First-principles data

Within PBEsol, ordered MgS₀.₅Te₀.₂₅Se₀.₂₅ (Pm, monoclinic) is found to have a mean bond length at the Mg site for 4-fold coordination of 2.567 angstrom.
Within PBEsol, Mg₂HgZn₃O₆ (C2, monoclinic) is found to have a mean bond length at the Mg site for 4-fold coordination of 1.970 angstrom and a mean bond length at the Hg site for 4-fold coordination of 2.243 angstrom.
Mg3Cd5Zn2S6Se4 (P1) was studied in r2SCAN, where its mean bond length at the Mg site for 4-fold coordination equals 2.493 angstrom.
Within PBE, ordered Mg₀.₂₅Zn₀.₇₅Sn₀.₅Si₀.₅N₂ (C2, monoclinic) is found to have a mean bond length at the Mg site for 4-fold coordination of 2.103 angstrom and a mean bond length at the Zn site for 4-fold coordination of 2.075 angstrom.
Within PBEsol, ordered Mg₀.₅Cd₀.₅S₀.₂₅Se₀.₂₅Te₀.₅ (Pmm2, orthorhombic) is found to have a mean bond length at the Mg site for 4-fold coordination of 2.649 angstrom.
MgCdZnS₃ (C222₁, orthorhombic) was studied in PBEsol, where its mean bond length at the Mg site for 4-fold coordination equals 2.433 angstrom.
Mg₂CdSe₂S (Cmc2₁, orthorhombic) was studied in r2SCAN, where its mean bond length at the Mg site for 4-fold coordination equals 2.537 angstrom.
Within r2SCAN, ordered Mg₀.₇Cd₀.₁Zn₀.₂S₀.₆Se₀.₄ (P1, triclinic) is found to have a mean bond length at the Mg site for 4-fold coordination of 2.497 angstrom.
Within PBE, MgCdZn4O6 (Cm) is found to have a mean bond length at the Mg site for 4-fold coordination of 2.011 angstrom and a mean bond length at the Cd site for 4-fold coordination of 2.199 angstrom.
Within PBEsol, MgCd3SSeTe2 (Pmm2) is found to have a mean bond length at the Mg site for 4-fold coordination of 2.632 angstrom.
Within PBEsol, ordered Mg₀.₁₂₅Cd₀.₁₂₅Zn₀.₇₅O (Cm, monoclinic) is found to have a mean bond length at the Mg site for 4-fold coordination of 1.978 angstrom and a mean bond length at the Cd site for 4-fold coordination of 2.151 angstrom.
Within r²SCAN+rVV10, MgCd₂Pb₃O₆ (Imm2, orthorhombic) is found to have a mean bond length at the Mg site for 4-fold coordination of 2.007 angstrom.